LiScSe2 [R-3m] by LAK -> heat of formation -1.74 eV per atom
ZnBeSeTe [Pmm2], +1.2% strain applied along the [001] axis by PBEsol (remark: without LO-TO splitting) -> highest optical phonon frequency at Γ 489 1/cm
NiCo3GeSi3 [R3] by PBEsol+DMFT -> largest persistent d-electron local moment in the paramagnet 0.052 Bohr magnetons, largest equal-time local magnetic moment of any d shell 1.326 Bohr magnetons, m*/m_band 1.234
S [P3221], +2.4% shear, axes [1-100] and [11-20] by LDA -> E(ε) − E(0) 0.295 meV per atom, shear stress τ 0.195 GPa
cubic ZrMgF6 by SOGGA -> computed direct gap Eg,dir 6.908 eV
AlY2ScN4 [R-3m] by PBEsol -> atomic volume 12.0 Å³/atom
SnLi2GeSe3S [Cm], -0.8% biaxial strain parallel to (100) by PBEsol -> E(ε) − E(0) 0.669 meV per atom, average in-plane normal stress (+ tensile, − compressive) -0.582 GPa
Zr4B2SbS [P-6m2] by PBEsol (remark: without LO-TO splitting) -> highest optical phonon frequency at Γ 550 1/cm
GaZn2AgBa [Imm2], at a pressure of 3 GPa by AM05 -> density of states within about 0.2 eV of the Fermi energy 0.488 states/eV per atom
GaInN2 [P3m1] by vdW-DF-C09 -> atomic volume 13.8 Å³/atom
MoTa2CO2 [Pm] by PBEsol -> heat of formation -1.13 eV per atom
In2Ga4AlN7 [Imm2] by PBEsol -> lowest ω_opt(Γ) (< 0 if imaginary) 75.44 1/cm
ZrYO2 [P4/mmm] by r2SCAN -> heat of formation -2.71 eV per atom
Cd2Ir [Fm-3m], keeping the IrIn2 lattice by PBEsol (remark: without LO-TO splitting) -> highest optical phonon frequency at Γ 143 1/cm
PtMn2W [P4/mmm] by WC -> density of states within about 0.2 eV of the Fermi energy 0.779 states/eV per atom, ⟨vF⟩ 3.827 10⁵ m/s, spin polarization P close to the Fermi level -35.71 %, maximum spin magnetic moment on a single atom 1.253 Bohr magnetons
Ag3RbTe2 [P-3m1] by PBEsol -> Debye temperature from elastic constants 123.8 K
MgLaCu2Al [I-4m2] by PBEsol (remark: without LO-TO splitting) -> highest optical phonon frequency at Γ 295 1/cm
SrHfV2O8 [P-3m1] by r2SCAN+D3(BJ) (remark: without LO-TO splitting) -> highest optical phonon frequency at Γ 993 1/cm
MgIr3 [Imm2], at 3 GPa by r2SCAN -> a 2.739 Å, cell length b 8.770 Å, unit cell dimension c 4.740 Å, ρ 17.53 g/cm3, mean nearest-neighbour distance 2.652 Å, shortest bond length from Ir to its first coordination sphere 2.644 Å
TiZrHf2S4Se4 [C2/m] by PET-OMat-S+D3(BJ) (machine-learned potential) -> atomic volume 22.2 Å³/atom
Sn2Ge5Si [P3m1], -3% strain applied along the [0001] axis by GFN1-xTB (tight binding) -> atomic volume 25.6 Å³/atom
ZnBa2O2Br2 [C2/m] by MACE-MPA-0 (machine-learned potential) -> heat of formation -2.29 eV per atom
Zn2AgCuRb2Se4 [C2/m] by MACE-MPA-0+D3(BJ) (machine-learned potential) -> atomic volume 26.3 Å³/atom
NbMo4Pt2Al [P-4m2] by MACE-MPA-0 (machine-learned potential) -> isotropic shear modulus μ (Hill approximation) 77.34 GPa, VRH-averaged elastic modulus E 213.4 GPa, single-crystal elastic constant C11 438.0 GPa, single-crystal elastic constant C12 219.9 GPa, single-crystal elastic constant C13 211.4 GPa, single-crystal elastic constant C33 508.6 GPa